Calculated properties

AlGeO₃ [P3̄1m] by AFQMC on the volume (with the RPA's size correction and r²SCAN's curve) -> bulk modulus by AFQMC 154.8 GPa, volume by AFQMC 11.67 Å³ per atom